DFT results

As₄S₁₀ (R3c)
functional: DD-RSH-CAM with spin-orbit coupling
theoretical energy gap: 4.0 eV
experiment: As4S10 (amorphous): optical gap = 2.2 eV (optical absorption edge)

ScTe₅ (P1̄)
functional: HSE06
theoretical energy gap: 0.7 eV